Calculated properties

When a neutral V_Se center in ordered HgS0.25Se0.5Te0.25 (space group I-42m) (periodic cell with 32 atoms) is calculated with HSE06, the calculated widest gap near the Fermi level is 1.044 eV and the calculated gap between filled and empty levels is 1.044 eV.

We ran r2SCAN on a neutral V_Si center (next to 4 Si) in ordered Sn0.5Ge0.125Si0.375 (space group R3m) (periodic cell with 32 atoms) (remark: doubtful: the average over energy may be far from the value at the Fermi level itself, and can even change the other way) and found that its density of states within about 0.4 eV of the Fermi level is 0.204 states/eV per atom.

We ran r2SCAN on a neutral V_Co center (12-fold site) in Mg2LaCo9 (space group C2/m) (pure-element reservoirs, 36-atom supercell) and found that its defect formation energy is -0.32 eV.

We ran HISS+SOC on the (001) surface of CsKO (space group C2/m) (20.3 Å film) and found that its electron affinity is 0.83 eV.

We ran r2SCAN on a neutral C-on-I antisite in Ba2CN2I2 (space group C2/m) (28-atom cell) and found that its net spin moment of the cell is 3 μB.

We ran r2SCAN on InGaBP3 (010) (space group Cm) (5.5 Å thick) and found that its electron affinity is 4.84 eV.

We ran r2SCAN on Be substituting for Ni (site 1 of 2) in α-NiMoO4 (space group C2/m) (1 in 4) and found that its lattice constant a is 9.501 Å, its lattice constant b is 8.795 Å, its lattice constant c is 7.582 Å, its mean distance from the doped site to its 6 nearest neighbours is 2.249 Å and its change in volume per atom is -0.919 %.

When a neutral Ti_Al center (next to 8 Al and 4 Ti) in Ti4Al5 (space group I4/mmm) (27-atom supercell, Al-rich conditions) is calculated with HSE06 (remark: doubtful: it includes the strain energy of another functional's geometry), the defect formation energy is 1.82 eV.

We ran r2SCAN+SOC on a neutral Al_Rh center in RhPdCuAl (space group F-43m) (pure-element reservoirs, 32-atom supercell) and found that its defect formation energy is 0.97 eV.

We ran LDA on Te (0001) (space group P3_121) (6.0 Å thick) and found that its ionization potential is 5.54 eV. When Te (P3121) is measured, the ionisation energy is 4.9 eV (photoemission threshold).

When a neutral Mg-on-Zn antisite (site 1 of 2) in MgZnO2 (space group P-421m) (32-atom cell, from the pure elements) is calculated with MACE-MPA-0 (machine-learned potential), the defect formation energy is -2.31 eV.

When Sr2Cu (010) (space group Pnma) (6.4 Å thick) is calculated with HSE06, the calculated band gap is 0.00 eV.

We ran TASK on an atomically thin sheet of Pt3TiTeSe7 (space group Cm) (1 monolayer) (remark: doubtful) and found that its electron affinity is 4.83 eV.

When PtAu3 (110) (space group P4/mmm) (4.1 Å thick) is calculated with r2SCAN, the surface energy is 1.35 J/m².

When a Pt_Ti center in TiS3 (space group P2_1/m) (1/8 substitution) is calculated with HISS, the calculated widest gap near the Fermi level is 1.546 eV and the calculated gap between filled and empty levels is 1.546 eV. Experimentally, undoped TiS3 (P21/m) has a band gap of 1.3 eV.

When MgCd2S2Se (100) (space group Imm2) (8.3 Å thick) is calculated with LDA, the ionization potential is 6.28 eV.